HSEsol predicts that GaAlIn₈P₂As₈ (Pm) (remark: doubtful: it includes the strain energy of another functional's geometry) has a mixing energy relative to In₄AlPAs₄ and In₄GaPAs₄ in the R3m structure of 0.423 meV/atom.